{"formula": "Ti2Nb5Mo", "sg": "I4/mmm", "case": "Ta atom occupying a Nb lattice site (8-fold site), with 20% tantalum", "xc": "HSE03+SOC", "electronic DOS in a window of about ±0.4 eV centered on the Fermi energy [states/eV per atom]": 1.238}
{"formula": "D022 vanadium trialuminide", "xc": "WC", "remark": "doubtful: the average over energy may be far from the value at the Fermi level itself, and can even change the other way", "electronic DOS in a window of about ±0.4 eV centered on the Fermi energy [states/eV per atom]": 0.296}
{"formula": "Y4GeBiTe2", "sg": "P2/m", "xc": "r²SCAN", "electronic DOS in a window of about ±0.4 eV centered on the Fermi energy [states/eV per atom]": 0.286, "Voigt–Reuss–Hill shear modulus [GPa]": 39.76, "Hill Young's modulus EH [GPa]": 98.38, "Poisson's ratio (Voigt–Reuss–Hill average)": 0.237, "vL (polycrystal) [km s⁻¹]": 4.264, "isotropic aggregate VS [km s⁻¹]": 2.503}
{"formula": "Ta4CrW3N4", "sg": "I4mm", "xc": "HSE06", "electronic DOS in a window of about ±0.4 eV centered on the Fermi energy [states/eV per atom]": 0.227, "Voigt–Reuss–Hill shear modulus [GPa]": 206.5, "Hill Young's modulus EH [GPa]": 516.3, "TaCrN–TaWN mixing energy (P4/nmm endmembers as reference) [meV/atom]": 6.946, "Poisson's ratio (Voigt–Reuss–Hill average)": 0.250, "vL (polycrystal) [km s⁻¹]": 6.228}
{"formula": "L12 PtCu3", "case": "Ca atom occupying a Cu lattice site, 1 out of 24", "xc": "rev-vdW-DF2", "electronic DOS in a window of about ±0.4 eV centered on the Fermi energy [states/eV per atom]": 0.377}
{"formula": "Zr7C2N5", "sg": "C2/m", "xc": "GAM", "electronic DOS in a window of about ±0.4 eV centered on the Fermi energy [states/eV per atom]": 0.284}
{"formula": "CaCo2BP", "sg": "I4mm", "case": "Pd atom occupying a Co lattice site, 1 out of 10", "xc": "optB88-vdW", "electronic DOS in a window of about ±0.4 eV centered on the Fermi energy [states/eV per atom]": 0.463}
{"formula": "Pt5S2Se6Te2", "sg": "Cm", "case": "neutral vacancy on the Te sublattice (site 1 of 2), supercell of 30 atoms", "xc": "LDA", "electronic DOS in a window of about ±0.4 eV centered on the Fermi energy [states/eV per atom]": 0.340}
{"formula": "Ag3CuAl2", "sg": "P3m1", "case": "Si substituting for Al (site 2 of 2), 1 in 8", "xc": "r²SCAN+SOC", "electronic DOS in a window of about ±0.4 eV centered on the Fermi energy [states/eV per atom]": 0.303}
{"formula": "Cr3Ge", "sg": "Pm-3n", "case": "Sb atom occupying a Ge lattice site, 1 out of 8", "xc": "r²SCAN", "electronic DOS in a window of about ±0.4 eV centered on the Fermi energy [states/eV per atom]": 0.748}
{"formula": "TiTa2VSi8", "sg": "C2", "case": "neutral vacancy on the Ta sublattice, supercell of 36 atoms", "xc": "rev-vdW-DF2", "electronic DOS in a window of about ±0.4 eV centered on the Fermi energy [states/eV per atom]": 0.415}
{"formula": "Ni2GeS4", "sg": "Fd-3m", "xc": "PBEsol", "electronic DOS in a window of about ±0.4 eV centered on the Fermi energy [states/eV per atom]": 0.652}
{"formula": "Ti2CoNi2Si10", "sg": "R-3m", "xc": "r²SCAN", "electronic DOS in a window of about ±0.4 eV centered on the Fermi energy [states/eV per atom]": 0.275}
{"formula": "L12-ordered Au3Cu", "case": "Ga atom occupying a Cu lattice site, with 25% gallium", "xc": "HSE06", "electronic DOS in a window of about ±0.4 eV centered on the Fermi energy [states/eV per atom]": 0.265}
{"formula": "Rh3Cu", "sg": "I4/mmm", "case": "neutral Cu vacancy, 32-atom cell", "xc": "HSE06", "electronic DOS in a window of about ±0.4 eV centered on the Fermi energy [states/eV per atom]": 0.790}
{"formula": "TiSn3S7Te", "sg": "P3m1", "case": "Cl atom occupying a S lattice site (site 2 of 7), 1 out of 21", "xc": "r²SCAN+D3(BJ)", "electronic DOS in a window of about ±0.4 eV centered on the Fermi energy [states/eV per atom]": 0.365}
{"formula": "TaCo2", "sg": "Fd-3m", "case": "Mn atom occupying a Ta lattice site, with 12.5% manganese", "xc": "mBEEF", "electronic DOS in a window of about ±0.4 eV centered on the Fermi energy [states/eV per atom]": 0.895, "degree of spin polarisation around EF [%]": 0.21, "net spin magnetization integrated over the cell [μB]": 24.45, "largest atomic spin magnetic moment [μB]": 3.614}
{"formula": "Sc8As4S3", "sg": "C2/m", "case": "Ti atom occupying a Sc lattice site (next to 2 As and 3 S), 1 out of 16", "xc": "r²SCAN", "electronic DOS in a window of about ±0.4 eV centered on the Fermi energy [states/eV per atom]": 0.431}
{"formula": "MnFe2Co3Ni6", "sg": "P2/m", "case": "neutral Fe vacancy, 24-atom cell", "xc": "LDA", "electronic DOS in a window of about ±0.4 eV centered on the Fermi energy [states/eV per atom]": 1.353, "degree of spin polarisation around EF [%]": -8.83, "net spin magnetization integrated over the cell [μB]": 26.37, "largest atomic spin magnetic moment [μB]": 2.579}
{"formula": "V6Ga2C", "sg": "I4/mmm", "xc": "TASK", "remark": "doubtful: the average over energy may be far from the value at the Fermi level itself, and can even change the other way", "electronic DOS in a window of about ±0.4 eV centered on the Fermi energy [states/eV per atom]": 0.687}
{"formula": "Mg3Zr2", "sg": "R-3m", "case": "Nb substituting for Zr, 1 in 14", "xc": "HSE06", "electronic DOS in a window of about ±0.4 eV centered on the Fermi energy [states/eV per atom]": 0.546}
{"formula": "Ru7IrSi8", "sg": "Fmmm", "xc": "mBEEF", "remark": "doubtful", "electronic DOS in a window of about ±0.4 eV centered on the Fermi energy [states/eV per atom]": 0.289}
{"formula": "Hf5Ga2N3", "sg": "R-3m", "case": "neutral vacancy on the Hf sublattice (site 1 of 3), supercell of 40 atoms", "xc": "r²SCAN", "electronic DOS in a window of about ±0.4 eV centered on the Fermi energy [states/eV per atom]": 0.342}
{"formula": "ZrNbMo", "sg": "Imma", "xc": "WC", "electronic DOS in a window of about ±0.4 eV centered on the Fermi energy [states/eV per atom]": 1.094}